Simulation summary

* Ag$_{2}$CuAl$_{4}$ [Imm2, orthorhombic], (110) slab, 11.3 Å thick layer: r²SCAN surface energy 0.73 J m-2
* Mn$_{3}$ReO$_{6}$ [P2$_{1}$/c, monoclinic], (010) slab, 10.5 Å thick layer: TASK (remark: not the ground state; doubtful: the cells may be in different spin or electronic states, so their differences needn't come from the stated change) magnetic moment per atom 1.30 μ_B/atom
* Au$_{2}$In$_{2}$BiSb [P$\bar{4}$m2, tetragonal], neutral missing indium atom (site 1 of 2), vs. pure elements, 24 atoms/cell: PET-MAD-S 1.6 (machine-learned potential) ΔE$_{f}$ 0.82 eV
* SrAu$_{5}$Zn [I$\bar{4}$m2, tetragonal], (100) slab, 3.6 Å thick layer: r2SCAN+SOC electron work function 4.87 eV